{"formula": "orthorhombic ZnLaCsTe3", "sg": "Cmcm", "xc": "r2SCAN+rVV10", "remark": "without LO-TO splitting", "highest optical phonon frequency at Γ [cm⁻¹]": 185}
{"formula": "monoclinic InSc3S6", "sg": "C2", "case": "temperature: 300", "xc": "r²SCAN", "max. principal κL (300 K, BTE, r2SCAN) [W m-1 K-1]": 2.52, "lattice contribution to the thermal conductivity at 300 K (directional average, single isotope per element, r2SCAN + BTE) [W m-1 K-1]": 2.05, "four-phonon contribution to the total scattering rate of heat-carrying phonons at 300 K (BTE, r2SCAN) [%]": 5.9, "Λ at κ_cum/κL = 0.5 (r2SCAN phonon BTE, 300 K) [nm]": 49.5, "lattice contribution to the thermal conductivity along a at 300 K (Boltzmann transport, r2SCAN functional) [W m-1 K-1]": 2.03, "lattice contribution to the thermal conductivity along b at 300 K (Boltzmann transport, r2SCAN meta-GGA) [W m-1 K-1]": 1.60}